RbGaF₄ (I-4m2, no. 119)
functional: PBE
hole effective mass (harmonic mean over directions): 4.919 m_e
shear modulus (VRH average): 6.27 GPa
polycrystalline Young's modulus (Hill): 16.52 GPa
second-order elastic constant C11: 29.29 GPa
second-order elastic constant C12: 14.23 GPa

Ca₂MgZn₃O₆ (R3, no. 146)
functional: PBE
remark: doubtful
hole effective mass (harmonic mean over directions): 0.912 m_e

Hf₃TiO₈ (P-42m, no. 111), using the Hf₃ZrO₈ cell parameters
functional: MS2
remark: doubtful
hole effective mass (harmonic mean over directions): 2.529 m_e

Sn₃Ge₃N₈ (Pm, no. 6)
functional: LDA
remark: doubtful
hole effective mass (harmonic mean over directions): 2.371 m_e

Li5PO (F-43m)
functional: PBE
hole effective mass (harmonic mean over directions): 0.307 m_e

WMoS₂Se₂ (P-3m1, no. 164)
functional: GFN1-xTB (tight binding)
remark: doubtful: it relaxed to a cell whose proportions differ from the given one's by over 8%
hole effective mass (harmonic mean over directions): 0.947 m_e

orthorhombic CaBr₂, +1.2% biaxial strain parallel to (100)
functional: vdW-DF-cx
hole effective mass (harmonic mean over directions): 0.853 m_e
strain-induced change in total energy: 0.876 meV per atom
avg. in-plane stress (+ = tension): 0.354 GPa

Na₃NbO₈ (I-42m, no. 121), +1% biaxial strain parallel to (001)
functional: PW91
remark: doubtful
hole effective mass (harmonic mean over directions): 6.155 m_e

Al₃B₅N₈ (Pmm2, no. 25), at a pressure of 0.5 GPa
functional: LDA
remark: doubtful
hole effective mass (harmonic mean over directions): 1.124 m_e

InGa₅P₃As₃ (Cm, no. 8), ε_biax = -2.25% in the (001) plane, all other strains zero
functional: r2SCAN
hole effective mass (harmonic mean over directions): 0.227 m_e
strain-induced change in total energy: 13.88 meV per atom
avg. in-plane stress (+ = tension): -4.597 GPa

HfSiO₄ (F-43m, no. 216), +1% biaxial strain parallel to (111)
functional: LDA
remark: doubtful
hole effective mass (harmonic mean over directions): 1.929 m_e

CaCdS2O8 (Amm2), +1.2% uniaxial strain along [100]
functional: LDA
remark: doubtful
hole effective mass (harmonic mean over directions): 3.211 m_e

W₂Mo₂Se₃Te₅ (P3m1, no. 156)
functional: GLLB-SC
hole effective mass (harmonic mean over directions): 0.712 m_e

ScAlO3 (C2/m)
functional: LDA
remark: doubtful
hole effective mass (harmonic mean over directions): 2.239 m_e

ZrSiC₂ (R3m, no. 160), +0.8% [0001] uniaxial strain
functional: rSCAN
hole effective mass (harmonic mean over directions): 0.773 m_e

Ge₃Si₁₃ (Pm, no. 6), +1.5% biaxial strain parallel to (001)
functional: PBEsol
hole effective mass (harmonic mean over directions): 0.190 m_e

BiAlSe₃ (R3c, no. 161)
functional: r2SCAN+D3(BJ)
hole effective mass (harmonic mean over directions): 0.497 m_e

pyrargyrite (Ag3SbS3) (R3c), at 1.5 GPa
functional: PW91
hole effective mass (harmonic mean over directions): 0.478 m_e

Hf₃ZrO₈ (Cmmm, no. 65), at a pressure of 15 GPa
functional: PBEsol
remark: doubtful
hole effective mass (harmonic mean over directions): 0.697 m_e

SrAl₂TiO₆ (P4/mmm, no. 123)
functional: PBEsol
hole effective mass (harmonic mean over directions): 0.616 m_e

B1 PbSe, ε_biax = +1.6% in the (001) plane, all other strains zero
functional: PBE
hole effective mass (harmonic mean over directions): 0.147 m_e
strain-induced change in total energy: 5.635 meV per atom
avg. in-plane stress (+ = tension): 1.846 GPa
lab value: unstrained PbSe (Fm-3m): hole mass = 0.34 m_e (300 K)

HfZrO4 (R-3m)
functional: r2SCAN
hole effective mass (harmonic mean over directions): 0.716 m_e

CaLa₂Se₄ (I-42d, no. 122)
functional: r2SCAN
remark: doubtful
hole effective mass (harmonic mean over directions): 0.747 m_e

GeTiO4 (P-4m2)
functional: PBE
remark: doubtful
hole effective mass (harmonic mean over directions): 1.748 m_e